Calculated properties

| compound | space group | functional | inversion energy by r2SCAN (negative if inverted) [eV] |
|---|---|---|---|
| chalcopyrite zinc tin arsenide | - | r2SCAN with spin-orbit coupling | 0.30 |
| rock-salt scandium arsenide | Fm-3m, no. 225 | r2SCAN with spin-orbit coupling | 0.26 |
| cubic Bi4Au3Lu3 | I-43d, no. 220 | r2SCAN with spin-orbit coupling | 0.36 |
| rhombohedral Sb8Te3 | R-3m, no. 166 | r2SCAN with spin-orbit coupling | -1.02 |
| half-Heusler BiPtSc | - | r2SCAN with spin-orbit coupling | -0.57 |
| trigonal GeAs4Te7 | P-3m1, no. 164 | r2SCAN with spin-orbit coupling | 0.29 |
| monoclinic Tl2Se3 (thallium(III) selenide) | P21/c, no. 14 | r2SCAN with spin-orbit coupling | 0.79 |
| rock-salt HfC | Fm-3m | r2SCAN with spin-orbit coupling | -1.76 |